Simulation summary

cleavage of CH₄* into CH₃* and H* on Ir(211) with 8.2 CH₃ per nm² preadsorbed, supercell area of 1.09 nm² / rev-vdW-DF2 (remark: the barrier may be too high, as the path starts above the reactants' lowest state) / C-H distance in the transition state (breaking bond): 1.43 Å / magnitude of the transition state's imaginary frequency (rigid slab): 787 cm-1 / net Bader charge on the adsorbate in the transition state: 0.00 e / zero-point correction to the forward barrier: -0.08 eV
reaction Rh(Cp)* → Rh(cyclo[CCHCHCHCH])* + H* on Rh(100) / rev-vdW-DF2 / C-H distance in the transition state (breaking bond): 1.56 Å / magnitude of the transition state's imaginary frequency (rigid slab): 764 cm-1 / net Bader charge on the adsorbate in the transition state: -0.21 e / zero-point correction to the forward barrier: -0.23 eV
CH₂OH* → CHOH* + H* on the Al-terminated NiAl(100) surface / rev-vdW-DF2 / C-H distance in the transition state (breaking bond): 2.02 Å / magnitude of the transition state's imaginary frequency (rigid slab): 428 cm-1 / net Bader charge on the adsorbate in the transition state: -1.06 e / zero-point correction to the forward barrier: -0.17 eV
CH₃NCH₂* → CH₃NCH* + H* on the Si-terminated Mo₅Si₃(110) surface / rev-vdW-DF2 (remark: the barrier may be too low, as DFT didn't follow the whole path) / C-H distance in the transition state (breaking bond): 1.90 Å / magnitude of the transition state's imaginary frequency (rigid slab): 220 cm-1 / net Bader charge on the adsorbate in the transition state: -1.11 e / zero-point correction to the forward barrier: -0.18 eV